Calculations on HgSb2Se4 (C2/m) with r²SCAN+rVV10 yield an electrons per atom (filled shells, Hg 5d) of 9.9, a band centre from the valence band top (filled shells, Hg 5d) of -6.81 eV, an electrons per atom (filled shells, Sb 5s) of 1.9, a band centre from the valence band top (filled shells, Sb 5s) of -8.20 eV, an electrons per atom (filled shells, Sb 5p) of 2.5 and an electrons per atom (filled shells, Se 4p) of 4.6.